## InxAl1−xSb (x = 0.625)/InSb heterojunction on a (001) In0.75Al0.25Sb substrate
HSE06 with spin–orbit coupling results
electron barrier from the first layer into the second: -0.392 eV
hole barrier from the first layer into the second: -0.187 eV
theoretical first layer's gap: 0.682 eV
theoretical second layer's gap: 0.103 eV

## Se (10-10) (P3121) grown on Xe (111) (Fm-3m)
r2SCAN+rVV10 with HSE06 band edges results
valence offset (film less substrate): 2.62 eV
conduction offset (film less substrate): -2.77 eV